DFT results

(111) MnIrSi surface (Pnma, #62) by r²SCAN => surface energy σ 2.00 J/m²